We ran DFT-PBE on trigonal YGaN₂ (space group P3m1) and found that its volume per atom is 15.2 Å^3/atom.
We ran SCAN on a sheet of Sb2Se2Te (+4.5% biaxial strain in its plane) (remark: doubtful) and found that its ionization energy is 5.47 eV.